{"compound": "monoclinic Ga4Al2N3P3", "space_group": "Cm", "method": "MACE-MPA-0 (machine-learned potential)", "Debye temperature derived from elastic moduli [K]": 427.5}
{"compound": "Sc2CN", "space_group": "R-3m", "method": "LDA", "Debye temperature derived from elastic moduli [K]": 736.1}